Computed values

When orthorhombic CeRbOSe (Pmm2) is calculated with PBEsol (remark: without LO-TO splitting), the highest optical phonon frequency at Γ is 328 1/cm.
We ran MACE-MPA-0 (machine-learned potential) on tetragonal Ni8CoFe2Cr (P4/mmm) (remark: without LO-TO splitting) and found that its highest optical phonon frequency at Γ is 262 1/cm.